Simulation summary

r²SCAN+rVV10 predicts that Cs2PoI6 [Fm-3m] has a theoretical direct band gap of 2.022 eV. r²SCAN+D3(BJ) predicts that a sheet of Ta2Cr2O11 [R-3m] (2 layers) (remark: doubtful) has a me* of 0.81 m_e. PBEsol gives a F_O center in Y4O [Pm-3m] (1 in 8) a density of states within about 0.4 eV of the Fermi energy of 1.110 states/eV per atom. SCAN+rVV10 gives Pd3Se4 [C2/m] a theoretical Eg of 0.00 eV. PBEsol predicts that La2Ce4CoSn2 [Amm2] has a mean separation ⟨d⟩ between cerium and its 2 closest neighbors of 3.033 angstrom. HSE06 gives the (0001) NbRu3 surface [P63/mmc] (6.5 Å film) (remark: doubtful: it includes the strain energy of another functional's geometry) a surface energy γ of 2.45 J/m². PET-OMat-S (machine-learned potential) gives HfIrCoGa [F-43m] a volume of 15.0 Å³/atom. r²SCAN predicts that a neutral Al_Ru center (next to 8 Al, 3 Ni and 3 Ru) in Ru2CoNi3Al6 [P3m1] (48-atom cell, from the pure elements) has a formation energy E_f of 1.03 eV. r²SCAN predicts that a neutral Vac_Se center (site 3 of 5) in Be2Zn3Se5 [R3m] (40-atom cell, from the pure elements) has a formation energy E_f of 3.82 eV. SevenNet-l3i5 (machine-learned potential) predicts that a neutral Vac_In center in AuAg6In2 [C2/m] (36-atom cell, from the pure elements) has a formation energy E_f of 0.98 eV. BEEF-vdW predicts that an Ag_Mg center (site 2 of 2) in Ba5CaMg4 [P4/mmm] (1 in 16) has a density of states within about 0.4 eV of the Fermi energy of 1.111 states/eV per atom. r²SCAN+SOC predicts that the (010) HfNb2P surface [Cmcm] (9.8 Å film) has a work function Φ of 3.78 eV. HSE06 gives the (110) V2WRh surface [P4/mmm] (4.3 Å film) a density of states within about 0.2 eV of the Fermi energy of 0.564 states/eV per atom. PBEsol gives a neutral H interstitial in Zr4GeSi [P4/mcc] (24-atom cell) a density of states within about 0.4 eV of the Fermi energy of 0.523 states/eV per atom. PBEsol gives a (110) slab of cesium hexafluorotitanate(IV) [Fm-3m] (12.7 Å film) a surface energy γ of 0.12 J/m². r²SCAN+rVV10 predicts that a neutral Vac_Ag center (13-fold site) in Ag2Sn [P-62m] (27-atom cell, Sn-rich) has a formation energy E_f of 0.19 eV.